First-principles data

## zinc-blende Si₀.₅Ge₀.₅, cobalt atom occupying a silicon lattice site, an ordered alloy, charge -1, spin 1, about Cs symmetry, nucleus: Si with 4 Ge at 2.41 to 2.42 Å, 3.85 Å from the atom with the most spin, mean of 2 alike
HSE06 results
remark: the isotropic part lacks core polarization
²⁹Si a_iso: 2.19 MHz
²⁹Si anisotropic hyperfine parameter b (with A∥ = a + 2b): 1.57 MHz

## baddeleyite (ZrO₂), gallium atom occupying a zirconium lattice site neighboring a silicon atom occupying a zirconium lattice site, charge 0, spin 1/2, about C1 symmetry, nucleus: Si with 4 O at 1.64 to 1.66 Å, part of the defect, 2.88 Å from the atom with the most spin
HSE06 results
remark: a lower, rearranged state exists; the isotropic part lacks core polarization
²⁹Si a_iso: 18.5 MHz
²⁹Si anisotropic hyperfine parameter b (with A∥ = a + 2b): -0.62 MHz

## 4H-SiC, ruthenium interstitial, 4H polytype, charge -1, spin 1/2, about C1 symmetry, nucleus: Si with 4 C at 1.86 to 2.01 Å and 1 Ru at 2.28 Å, 2.28 Å from the atom with the most spin
DD-PBE0 on HSE06 geometries results
remark: the isotropic part lacks core polarization
²⁹Si a_iso: 13.3 MHz
²⁹Si anisotropic hyperfine parameter b (with A∥ = a + 2b): -0.63 MHz

## β-Si3N4 in P63/m, Si on N's site next to Ti on Si's site, charge +3, spin 1, on the N site with 3 Si at a mean 1.74 Å, about Cs symmetry, nucleus: Si with 4 N at 1.72 to 1.80 Å, 3.67 Å from the atom with the most spin, mean of 2 alike
PBEsol on HSE06 geometries results
remark: the isotropic part lacks core polarization
²⁹Si a_iso: -4.20 MHz
²⁹Si anisotropic hyperfine parameter b (with A∥ = a + 2b): -0.45 MHz

## alpha-quartz SiO₂ in P3₂21, carbon atom occupying a silicon lattice site neighboring a zirconium atom occupying a silicon lattice site, charge -1, spin 1/2, about C1 symmetry, nucleus: Si with 4 O at 1.60 to 1.62 Å, 2.54 Å from the atom with the most spin
PBEsol on HSE06 geometries results
remark: a lower, rearranged state exists; the isotropic part lacks core polarization
²⁹Si a_iso: -23.2 MHz
²⁹Si anisotropic hyperfine parameter b (with A∥ = a + 2b): -2.25 MHz

## zircon (ZrSiO₄), nitrogen atom occupying an oxygen lattice site neighboring an oxygen vacancy, charge 0, spin 1/2, about Cs symmetry, nucleus: Si with 4 O at 1.63 to 1.65 Å, 5.54 Å from the atom with the most spin
PBEsol on HSE06 geometries results
remark: this charge is never the stable one; the isotropic part lacks core polarization
²⁹Si a_iso: -13.6 MHz
²⁹Si anisotropic hyperfine parameter b (with A∥ = a + 2b): -0.44 MHz

## diamond cubic Si in Fd-3m, Pt on Si's site next to interstitial Na, charge 0, spin 1/2, about C1 symmetry, nucleus: Si with 4 Si at 2.35 to 2.36 Å, 5.93 Å from the atom with the most spin
HSE06 results
remark: the ground state is unsure; the isotropic part lacks core polarization
²⁹Si a_iso: -21.6 MHz
²⁹Si anisotropic hyperfine parameter b (with A∥ = a + 2b): -3.76 MHz

## sinoite (Si₂N₂O), carbon atom occupying a nitrogen lattice site neighboring antisite nitrogen on the oxygen sublattice, charge -1, spin 1/2, about C1 symmetry, nucleus: Si with 4 N at 1.62 to 1.77 Å, 4.38 Å from the atom with the most spin
PBEsol on HSE06 geometries results
remark: the isotropic part lacks core polarization
²⁹Si a_iso: -30.0 MHz
²⁹Si anisotropic hyperfine parameter b (with A∥ = a + 2b): -3.06 MHz